{"formula": "Al2 O3", "sg": "R3̄c", "case": "α-Al2O3 structure type, shear plane (011̄2), shear direction [01̄11], other σ_ij = 0", "xc": "r2SCAN meta-GGA", "relative change in shear-plane spacing at 1.4% shear strain [%]": 0.1, "relative change in shear-plane spacing at 3.5% shear strain [%]": 0.2, "relative change in shear-plane spacing at 7% shear strain [%]": 0.6, "relative change in shear-plane spacing at 10.5% shear strain [%]": 1.2, "relative change in shear-plane spacing at 14% shear strain [%]": 2.2, "relative change in shear-plane spacing at 17.5% shear strain [%]": 4.0}